Calculated properties

PdP4F12 [I-43m] was studied in r2SCAN+rVV10, where its field gradient Vzz (Pd) equals 0.00 ×10²¹ V/m², its field gradient Vzz (P) equals -13.1 ×10²¹ V/m², its field gradient's asymmetry (P) equals 0.00, its field gradient Vzz (F) equals 16.2 ×10²¹ V/m² and its field gradient's asymmetry (F) equals 0.06.